Calculated properties

| crystal | case | method | remark | net growth per cycle (GPC) of Ru at 300 °C [atoms/nm²] |
|---|---|---|---|---|
| thermal ALD of Ru on Ru(10-15) from Ru(cymene)(chd), then O2 | doses: 10 Pa for 2 s then 100 Pa for 10 s, with 5 s purges, chd: 1,3-cyclohexadiene, cymene: p-cymene | a mean-field microkinetic model on RPBE//rev-vdW-DF2 (worse than guessing on published processes) | this model missed its lab check; every site acts as a step edge in the model; the precursor already loosens a ligand as it lands; the model has no sink for the precursor's carbon, so any that stays limits growth; saturation is unsure, as dense layers rebuild the surface; unlimited, CVD-like growth from an endless supply of gas | 49000 |